r²SCAN+rVV10 run on iridium (111) surface with a quarter of its top-layer atoms replaced by tantalum (remark: the added element's arrangement is assumed) finished: Ed − EF (outermost-layer Ir atoms) = -2.24 eV, Ed − EF (outermost-layer Ta atoms) = 0.30 eV